Computed values

When tetragonal potassium gold phosphide (KAu2P2) (I4/mmm) is calculated with BEEF-vdW, the average volume per atom is 21.0 A^3/atom. When orthorhombic lanthanum nickel bismuth carbide (LaNi2BiC) (Cmcm) is calculated with r²SCAN, the average volume per atom is 18.1 A^3/atom. We ran PET-OMat-S (machine-learned potential) on monoclinic GeSi3 (Cc) (uniaxial [100] strain of -1.5%) and found that its average volume per atom is 19.0 A^3/atom. We ran PBEsol+D3(BJ) on cubic magnesium mercury sulfide (Mg3HgS4) (P-43m) and found that its average volume per atom is 22.9 A^3/atom. When tetragonal zirconium nitride (Zr2N) (I4_1/amd) is calculated with rev-vdW-DF2, the average volume per atom is 16.3 A^3/atom. We ran GGA-PBEsol on Ba2Ca2As2O (I4/mmm) and found that its average volume per atom is 26.1 A^3/atom. We ran MACE-MPA-0 (machine-learned potential) on monoclinic SnHg2TeSSe (P2_1) (under 3 GPa) and found that its average volume per atom is 25.1 A^3/atom. When AgLi4NBr2 (R-3m) is calculated with PBEsol+D3(BJ), the average volume per atom is 15.4 A^3/atom.